r²SCAN+rVV10 run on alpha-cristobalite SiO2 (101) surface carrying 4.9 × 10¹⁴ single silanols/cm², band of the O-H stretch of weakly hydrogen-bonded OH bonded to Si (the higher in wavenumber of 2 such; 2 modes per cell) at the reacting site before the step O-H* + SiMe3(OMe) → O-SiMe2(OMe)* + CH4, A_cell = 1.6 nm² (remark: such values missed their lab check in r2SCAN+rVV10) finished: harmonic wavenumber (intensity-weighted mean) = 3773 cm-1, harmonic wavenumber with D in place of H = 2748 cm-1